Computed values

With TASK on r2SCAN+rVV10 geometries, we obtain for the short-circuited TiN(111)/Pca2_1-ZrO2(001)/TiN(111) heterostructure with each electrode terminated by its Ti plane (8 cation planes thick, rock-salt TiN strained to fit the film, abrupt single-domain model, polarization counted from cubic fluorite, with 1/2 O removed and 1/2 F added for each outermost cation at its top interface, polarized away from the top interface) (remark: the same calculation in HSE06 missed its lab check; a band edge is near the Fermi level in r2SCAN+rVV10, so carriers may spill into the film; electrons in the film probably pin an interface's barrier) a Φn (P pointing away from the interface) of 0.93 eV, an electron barrier Φe at the interface with positive bound polarization charge of 0.15 eV, a hole Schottky barrier height with polarization pointing away from the interface of 4.21 eV and a hole injection barrier at the electrode to which the polarization points of 4.99 eV.

With PBEsol ΔSCF on r2SCAN+rVV10 geometries, we obtain for a C atom (bonded to 3 F, and to Ru of the surface) of intact adsorbed CF3 on Ru(0001)-p(2×2)-O (θ = 1/4, hcp sites) (areal coverage of 0.99 per square nanometer) (remark: its lab check passed, but had no case like this) a BE(C 1s) relative to the Fermi edge with single-line experimental calibration of 288.97 eV.